Calculated properties

crystal & symmetry & system & expt. & functional & result \\
\hline
BaSr2Ca3As6 & R32 & - & - & PET-MAD-S 1.6+D3(BJ) (machine-learned potential) & polycrystalline shear wave velocity 2.491 km s⁻¹; θ$_D$ from elastic constants 267.8 K \\
Sn$_4$CuPd$_2$ & #166 & biaxially strained by -1.6% in the (10$\bar{1}$0) plane & - & PBEsol & calculated bandgap energy 0.00 eV \\
Cr$_2$Cu$_2$SrBaAs$_4$ & #21 & - & - & SevenNet-l3i5 (machine-learned potential) & G$_{VRH}$ 20.87 GPa; VRH Young's modulus 55.50 GPa; maximum zone-centre phonon frequency ω$_{max}$ of the modelled cell 234.2 1/cm; energy relative to the composition-weighted average of BaCuCrAs$_2$ and SrCuCrAs$_2$ in their I$\bar{4}$m2 forms 5.196 meV atom⁻¹; Hill-averaged Poisson ratio 0.330; longitudinal sound velocity v$_l$ (polycrystalline) 3.732 km s⁻¹ \\
Cs3Bi2Br9 & P-3m1 & +3% biaxial strain in the (0001) plane, other dimensions held & unstrained Cs3Bi2Br9 (P-3m1): band gap 2.5 eV & GW (G0W0@r2SCAN) & calculated direct band gap 4.334 eV \\
GaZn$_4$Si & #47 & in the Zn$_4$GaAl lattice & - & HSE06 & density of states within about 0.2 eV of the Fermi energy 0.273 states/eV per atom \\
VAg$_3$S$_2$Se$_2$ & #35 & in the Na$_3$VS$_2$Se$_2$ lattice & - & LDA & calculated direct band gap 0.638 eV \\
TiHfNS & #164 & - & - & MVS & density of states within about 0.2 eV of the Fermi energy 0.389 states/eV per atom \\
Zn$_2$HgCdTe$_3$Se & #8 & - & - & PBEsol & polycrystalline shear wave velocity 1.678 km s⁻¹; θ$_D$ from elastic constants 181.2 K \\